Simulation summary

According to PBE0-D3(BJ)/SMD//B3LYP-D4 with no outer waters, the aqueous conversion of [Cd(C6H4O2)(H2O)3] (distorted square pyramidal, singlet, ligand bound by 2 phenolic O) to [Cd(C6H5O2)(OH)(H2O)3] (trigonal bipyramidal, singlet, ligand bound by 1 phenolic O, protonated at phenolic O) (balanced by liquid water; ligand, in any protonation state: catecholate) (remark: not checked against measurements) has a standard Gibbs energy change at 25 °C of 22.0 kJ/mol.